DFT results

| formula | system | method | remark | A_iso(57Fe) of the atom with the highest spin population, q = +3 [MHz] |
|---|---|---|---|---|
| substitutional iron (Fe_In) with additional hydrogen near the a-HfO₂/a-In₂O₃ heterointerface | 3.0 Å from interface 1 on the amorphous In₂O₃ side | hybrid DFT (HSE06) | one site in one model; this method missed its lab check | -23.2 |